We ran AM05 on tetragonal Pt-Ni-Cu-Al compound PtNi<sub>2</sub>Cu<sub>3</sub>Al<sub>6</sub> (No. 99) and found that its near-Fermi-level density of states (DOS, window half-width ≈ 0.4 eV) is 0.259 states/eV per atom.
We ran BEEF-vdW on a neutral Cu interstitial in CuGa4Al (I4/mcm) (24-atom cell) and found that its near-Fermi-level density of states (DOS, window half-width ≈ 0.4 eV) is 0.322 states/eV per atom.
We ran DFT-r2SCAN on orthorhombic Sr-Pt-Al compound SrPtAl<sub>3</sub> (No. 42) and found that its near-Fermi-level density of states (DOS, window half-width ≈ 0.4 eV) is 0.433 states/eV per atom, its Voigt–Reuss–Hill shear modulus is 41.06 GPa, its Hill-averaged Young's modulus is 105.4 GPa, its Poisson's ratio from the Hill-averaged bulk and shear moduli is 0.284, its polycrystalline longitudinal sound velocity is 4.837 km/s and its polycrystalline transverse sound velocity is 2.658 km/s.
When Zn substituting for Co in Ir2CoNi (I4/mmm) (11.1% Zn) is calculated with N12, the near-Fermi-level density of states (DOS, window half-width ≈ 0.4 eV) is 1.510 states/eV per atom, the spin polarisation near the Fermi level is -0.27 % and the largest single-site spin moment (m<sub>max</sub>) is 0.030 μ_B.